r2SCAN on HSE06 geometries predicts that Cd$_{\mathrm{Si}}$ in c-Si (charge -1, spin 1/2, about Cs symmetry, nucleus: Si with 3 Si at 2.32 to 2.35 Å and 1 Cd at 2.49 Å, 4.07 Å from the atom with the most spin, mean of 2 alike) (remark: sensitive to the k-mesh) has a spin-up minus spin-down electron count in the atom's Voronoi cell of 0.042 electrons. DD-PBE0 on HSE06 geometries gives F on C's site next to a vacancy of Si in 4H-SiC (P63mc) (4H polytype, charge +1, spin 1, on the hexagonal site of Si and the quasi-cubic site of C, about Cs symmetry, nucleus: Si with 4 C at 1.83 to 1.91 Å, 1.83 Å from the atom with the most spin, mean of 2 alike, the higher in isotropic coupling's size of 2 such) a spin-up minus spin-down electron count in the atom's Voronoi cell of 0.004 electrons. HSE06 predicts that the Al$_{\mathrm{Si}}$–O$_{\mathrm{i}}$ center in beta-Si$_3$N$_4$ (charge 0, spin 1/2, about C1 symmetry, nucleus: Si with 4 N at 1.73 to 1.74 Å, 3.29 Å from the atom with the most spin) has a spin-up minus spin-down electron count in the atom's Voronoi cell of 0.006 electrons, a PAW-sphere s spin population of the atom of -0.002 electrons, a p-projected spin magnetization within the atom's PAW sphere of -0.003 electrons and a d contribution to the site's PAW-sphere spin magnetisation of 0.005 electrons. HSE06 predicts that interstitial Ti in monoclinic HfO2 (P21/c) (charge +1, spin 1/2, about Ci symmetry, nucleus: Hf with 7 O at 2.05 to 2.24 Å, 2.96 Å from the atom with the most spin, mean of 2 alike) has a spin-up minus spin-down electron count in the atom's Voronoi cell of 0.041 electrons and a d contribution to the site's PAW-sphere spin magnetisation of 0.034 electrons. PBEsol on HSE06 geometries gives the As$_{\mathrm{Si}}$–P$_{\mathrm{Si}}$ center in quartz (SiO$_2$) (No. 154) (charge -1, spin 1/2, about C1 symmetry, nucleus: Si with 4 O at 1.59 to 1.63 Å, 3.11 Å from the atom with the most spin) (remark: this charge is never the stable one) a spin-up minus spin-down electron count in the atom's Voronoi cell of 0.005 electrons.